{"compound": "tetragonal Sr3O(O2)2", "space_group": "I4/mmm, #139", "method": "r²SCAN", "E_f [eV/atom]": -2.27}
{"compound": "La2H5", "space_group": "I41/amd", "method": "r2SCAN+rVV10", "E_f [eV/atom]": -0.74}
{"compound": "rhombohedral RbF3", "space_group": "R-3m, #166", "method": "r2SCAN+rVV10", "E_f [eV/atom]": -1.62}
{"compound": "orthorhombic Ti3CrNiH5", "space_group": "Imm2, #44", "method": "r²SCAN", "E_f [eV/atom]": -0.32}
{"compound": "Sc2Mo3Sn4", "space_group": "Immm", "method": "r²SCAN", "E_f [eV/atom]": -0.15}
{"compound": "Zr3B2C2", "space_group": "R-3m", "method": "r²SCAN", "E_f [eV/atom]": -0.99}
{"compound": "tetragonal NaMgN", "space_group": "P4/nmm, #129", "method": "optB86b-vdW", "E_f [eV/atom]": -0.44}
{"compound": "cubic ScMg4Rh6P6", "space_group": "Im-3m, #229", "method": "r²SCAN", "E_f [eV/atom]": -0.88}